Calculated properties

With r2SCAN+rVV10, we obtain for one CH4 molecule in low-density amorphous SiO2 (remark: not checked against measurements; the glass is a bond-switching model) a solution energy E_sol at the lowest-energy site (gas-phase reference, negative = bound, median over 5 simulation cells) of -0.30 eV and a ZPE-corrected solution energy at the most stable site (relative to the free gas, negative if bound, median of 5 cells) of -0.25 eV.